Calculations on Li2CdSnTe3Se [#8] with TASK (remark: doubtful) yield a direction-averaged hole mass mh (harmonic mean) of 0.520 m₀.

With AK13, we obtain for ScPO4 (scandium orthophosphate) [#65] a direction-averaged hole mass mh (harmonic mean) of 2.368 m₀.

Calculations on scheelite lutetium orthoniobate [#88] with r2SCAN+rVV10 yield a direction-averaged hole mass mh (harmonic mean) of 2.007 m₀.

Calculations on InGaAl2P2Sb2 [#3] with revTPSS yield a direction-averaged hole mass mh (harmonic mean) of 0.204 m₀.